Computed values

AgCuTl₂S₂ [P4̄m2] by r2SCAN+rVV10 (remark: doubtful: the cell and its end members may not have kept one structure) → mixing energy relative to TlCuS and TlAgS in the P4/nmm structure 50.81 meV per atom